Simulation summary

orthorhombic MgPt2Ga (Fmmm)
functional: r2SCAN+rVV10
density of states N(E) averaged over approximately E_F ± 0.4 eV: 0.223 states/eV per atom